Simulation summary

rhombohedral As3 Sc8 Se1 Te3 (R-3m), neutral Se on the As site (SeAs), 30-atom supercell by r2SCAN meta-GGA -> mean outward shift of the defect site's first shell of neighbours 0.038 Å, largest shift of a host atom 0.049 Å
hexagonal Cu7 Zn2 (P-62m), (10-10) surface, film 6.0 angstroms in thickness by r2SCAN meta-GGA -> work function 4.61 eV